First-principles data

When the etch step Br2(g) → Br (on 1 O) + Br (on 2 In) (Br2 breaking its Br-Br bond) on clean bixbyite-type In2O3(111) (in-plane cell area of 1.78 nm²) is calculated with HSE06-D3(BJ)//r2SCAN+rVV10, the calculated electronic band gap of the thin slab prior to the step, with surface states included is 2.35 eV, the HOMO level of the slab before the etch step (E_vac = 0) is -7.22 eV, the E_LUMO − E_vac of the slab before reaction is -4.87 eV, the calculated HOMO–LUMO gap of the thin slab at the transition state, including surface states is 2.36 eV and the calculated thin-slab band gap including surface states with the products adsorbed is 2.35 eV.
When the etch step (*O)3SiF + HF(g) + NH3(g) → (*O)2SiF2 + *OH + NH3(g) (HF breaking the Si-O back bond, with NH3 as the proton's relay) on non-crystalline SiO2 with free OH at an areal density of 1.4 nm⁻² (1.45 nm² slab cell, reaction at the Si with starting bonds of 1.58 Å to F and 1.62, 1.64 and 1.66 Å to O, of which the 1.66 Å one is cleaved) is calculated with r2SCAN+rVV10 (remark: one patch of a glass that a learned potential made; one site of one small amorphous model; the saddle covers only a later part of the step; the surface is metastable, as it has a lower form), the calculated HOMO–LUMO gap of the thin slab at the transition state, including surface states is 5.53 eV.
When the etch step (*Si)(*SiH)2SiF + F(g) → (*SiH)2SiF2 + *Si• (F• breaking the Si-Si back bond) on Si(110) with a monolayer of H (one on each outermost Si atom) (in-plane cell area of 1.25 nm²) is calculated with HSE06-D3(BJ)//r2SCAN+rVV10 (remark: its k-points omit Γ, so the gap may be too wide), the calculated electronic band gap of the thin slab prior to the step, with surface states included is 2.51 eV, the HOMO level of the slab before the etch step (E_vac = 0) is -5.70 eV, the E_LUMO − E_vac of the slab before reaction is -3.18 eV and the calculated thin-slab band gap including surface states with the products adsorbed is 1.49 eV.
We ran HSE06-D3(BJ)//r2SCAN+rVV10 on the etch step (*Ge)SiH2F → *GeF + SiH2(g) (SiH2 leaving) on Ge(111) with a monolayer of H (one on each outermost Ge atom) (in-plane cell area of 1.25 nm²) (remark: its k-points omit Γ, so the gap may be too wide) and found that its calculated electronic band gap of the thin slab prior to the step, with surface states included is 1.82 eV, its HOMO level of the slab before the etch step (E_vac = 0) is -4.97 eV and its E_LUMO − E_vac of the slab before reaction is -3.15 eV.
We ran r2SCAN+rVV10 on the etch step F2(g) → 2 F (near the surface, with no covalent bond to it), with none of the surface's bonds parted, where those two aren't free atoms, but lie 2.0 Å apart as the molecule's anion (the first reaction of F2 near the C-C back bond of (*C)3CH) on H-terminated diamond(111) with a single H on every uppermost C atom (in-plane cell area of 0.88 nm²) (remark: its k-points omit Γ, so the gap may be too wide) and found that its calculated electronic band gap of the thin slab prior to the step, with surface states included is 3.38 eV.
When the reaction O-H* + Si2Cl6 → O-Si(SiCl3)Cl2* + HCl (first ligand exchange; SiCl3 = trichlorosilyl) on a-HfO2 at a surface coverage of 6.7 OH/nm² (simulation cell of area 1.19 nm²) is calculated with HSE06-D3(BJ)//r2SCAN+rVV10 (remark: one patch of a glass that a learned potential made; other bonds change too; the saddle covers only part of the step), the calculated HOMO–LUMO gap of the thin slab at the TS (including surface states) is 5.36 eV.
When the etch step (*N)2SiF2 + H(g) → (*N)SiHF2 + *N• (H• breaking the Si-N back bond, from the Si side; once the site has reacted with 1 HF) on Si3N4 (amorphous, surface F: 4.3 nm⁻², surface NH: 4.3 nm⁻²) (initial-state bond distances from one Si at the site: 1.58 and 1.58 Å to F, 1.72 and 1.74 Å to N, with the 1.74 Å bond breaking, surface cell of 1.16 nm²) is calculated with HSE06-D3(BJ)//r2SCAN+rVV10 (remark: one patch of a glass that a learned potential made; one site of one small amorphous model; the surface is metastable, as it has a lower form), the calculated electronic band gap of the thin slab prior to the step, with surface states included is 5.05 eV, the HOMO level of the slab before the etch step (E_vac = 0) is -6.97 eV and the E_LUMO − E_vac of the slab before reaction is -1.92 eV.
When the reaction O-H* + BEt3 → O-BEt2* + C2H6 (first ligand exchange) on hydroxylated α-Al2O3(0001), with 15.3 bridging OH per nm² (1.37 nm² cell) is calculated with HSE06-D3(BJ)//r2SCAN+rVV10, the calculated thin-slab band gap with surface states for the starting surface is 5.65 eV, the E_HOMO (slab, vs. vacuum, before reaction) is -6.32 eV and the vacuum-referenced LUMO level of the slab prior to the reaction is -0.67 eV.